crystal & theory & remark & migration barrier of the pair of substitutional W and a vacancy on Mo sites [eV] \\
\hline
lattice diffusion of W in Mo & RPBE & the same calculation in r2SCAN missed its lab check & 1.46 \\